DFT results

RPBE run on 2H-MoS2 (P63/mmc), complex formed by sulfur-site chlorine and sulfur-site oxygen, 2H polytype, at the measured lattice, charge 0, Cs symmetry, local vibrational mode: the 3rd highest of 3 (remark: may lie within the host's longitudinal optical band) finished: harmonic wavenumber ν̃ = 483 cm⁻¹
DFT-r2SCAN run on amorphous In-Ga-Zn oxide (In:Ga:Zn = 1:3:6), Ga atom (bonded to 4 O; 3.58 Å from the defect) at interstitial H (charge +1; as a hydroxyl; nearest metals Zn at 2.4 Å, Zn at 2.4 Å, Zn at 2.6 Å, Ga at 2.8 Å and Zn at 2.8 Å) (remark: not checked against measurements; a learned potential made the glass; includes a lasting rearrangement of the glass; without the cell's charged background, about 0.2 eV higher per unit of positive charge; with the core hole its sign may differ) finished: initial-state Ga 1s binding energy relative to the average for gallium in the defect-free film = 0.17 eV, Ga 1s binding energy shift without final-state effects, relative to the same atom in the absence of the defect = 0.16 eV
TASK on r2SCAN geometries run on bulk BP (F-43m) in which C substitutes for 6.25% of the B (N_C = 2.7×10²¹ cm⁻³), periodic neutral impurities, r2SCAN lattice of the undoped host, spin-orbit coupling neglected (remark: not checked against measurements) finished: relative band velocity at EF (doped/undoped, with the dopant-array band-folding correction) = 0.97, unfolded-band spectral weight at kF = 80 %, C contribution to the band at the Fermi level = 7.6 %, wavefunction weight of the undoped band on the replaced atom at kF = 2.3 %
r2SCAN on HSE06 geometries run on 3C-SiC (F-43m), Ni on Si's site, 3C polytype, charge -1, spin 3/2, about Td symmetry, nucleus: Ni with 4 C at 1.98 Å, part of the defect and with the most spin (remark: transition-metal guests' couplings missed their lab check; the orbital term is left out, and may be large) finished: dipolar hyperfine parameter T for ⁶¹Ni (A∥ = A_iso + 2T) = 0.00 MHz
harmonic transition-state theory on r2SCAN+rVV10//rev-vdW-DF2 run on the reaction SiFI* → SiI* + F* on Co/Si-terminated CoSi2(110) (remark: the same calculation in rev-vdW-DF2 missed its lab check on barriers) finished: 200 °C forward rate constant, log10(k/s⁻¹) = 3.1, 300 °C forward rate constant, log10(k/s⁻¹) = 4.8, 400 °C forward rate constant, log10(k/s⁻¹) = 5.9, log10 kb (s⁻¹ per site, unit coverages) at 300 °C = 2.6
r2SCAN+rVV10 run on β-Si3N4(0001) functionalized with NH2 at 6.0/nm² and NH at 6.0/nm², band of the bend of NH bonded to two Si (the 3rd highest in wavenumber of 3 such; one mode per cell) at the reacting site after the step N-H* + HfBr4 → N-HfBr3* + HBr, 1.5 nm² supercell (remark: the product may have lower forms) finished: share of the assigned vibration in the band = 59 %
HSE06-D3(BJ)//r2SCAN+rVV10 run on α-cristobalite SiO2(101) with 4.9 single silanols per nm², reaction Hf-O-H* + ZrCl4 → Hf-O-ZrCl3* + HCl (next cycle's ligand exchange; following O-H* + HfCl4 → O-HfCl3* + HCl and then O-HfCl3* + H2O → O-HfCl2(OH)* + HCl and then O-HfCl2(OH)* + H2O → O-HfCl(OH)2* + HCl and then O-HfCl(OH)2* + H2O → O-Hf(OH)3* + HCl; the grafted Hf is bonded to one O and one OH of the surface), 1.63 nm² cell (remark: not checked against measurements) finished: pre-reaction adsorption energy, negative when bound = -1.96 eV
DFT-HSE06 run on HfZrO4 (Pc), complex formed by zirconium-site aluminum and hafnium-site yttrium, polar orthorhombic phase, Hf and Zr in alternate (001) planes, charge -1, spin 1/2, about C1 symmetry, nucleus: O with 1 Al at 2.00 Å, 1 Zr at 2.06 Å and 1 Hf at 2.17 Å, 2.47 Å from the atom with the most spin (remark: this charge is never the stable one) finished: l = 1 component of the spin population in the atom's PAW sphere = 0.085 electrons
HSE06 ΔSCF on r2SCAN+rVV10 geometries run on F/a-HfO2 at 6.7 F atoms nm⁻², C atom (bonded to 3 H and Al; C-Al 1.93 Å) of intact adsorbed AlMe2Cl, θ = 0.84 nm⁻² (remark: its lab check passed, but had no case like this; one small patch, and a learned potential made the glass; the surface is metastable, as it has a lower form) finished: C 1s core-level binding energy (CLBE, from the surface's pre-adsorption vacuum level, aligned to one measured peak) = 288.31 eV
HISS run on H_i in a-In-Sn-O (In:Sn = 1:1), mean across sites, EF at CBM, reservoir ½H2 (remark: a learned potential made the glass; not checked against measurements) finished: E_form, charge state +1 = -0.97 eV, energy of formation at charge -1, taking only the hydride form for charge -1 = 1.31 eV
HSE06+D3(BJ) run on (V_S + 2F) defect near the interface of amorphous Al2O3 with a MoS2 monolayer, 1L-MoS2 side of interface 1, defect-interface separation 1.5 Å (remark: one site in one model; includes a wider rearrangement of the stack; an unsure charge correction; its depth differs with its charge; not checked against measurements) finished: Eb relative to 2 free F atoms (positive if bound), at fixed charge q = -2 = 7.92 eV, binding energy (positive if bound) relative to 2 free F atoms (Fermi level at the CBM of monolayer MoS2) = 7.92 eV
PBE0-D3(BJ)/SMD//B3LYP-D4 run on HF-assisted hydrolysis of the Si–O bond in the SiO2 cluster model SiF3-OSi(OH)3 in aqueous solution, explicit solvation by 3 further H2O, 1 mol dm⁻³ etchant, by an associative mechanism (remark: this method missed its lab check; another of the molecules may react from a side branch more easily) finished: ΔG‡ at 25 °C (maximum rise in G from the reactants or any prior minimum) = 38.8 kJ mol⁻¹, log10 of the Eyring rate constant per bond (s⁻¹) at 25 °C and 1 M etchant = 6.0